First-principles data

Formula & Case & Method & Remark & Formation energy relative to the H-passivated site (q = +1) [eV] & Formation energy relative to the H-passivated site (q = 0) [eV] & Formation energy relative to the H-passivated site (q = -1) [eV] \\
\hline
C_3≡C• centre near the SiO$_2$/diamond(111) interface & 0.9 Å into the diamond from interface 1, Fermi level at the VBM of diamond, against H2 molecules & HSE06 hybrid DFT & one site in one model; not checked against measurements & 2.30 & 2.25 & 5.44 \\
a Ge dangling bond (backed by two Ge and one O) near the interface of SiO2 on Ge(001) & 0.6 Å into the Ge from interface 1, Fermi level at the VBM of Ge, against H2 molecules & HSE06 hybrid DFT & one site in one model; not checked against measurements & 0.73 & 0.87 & 0.90 \\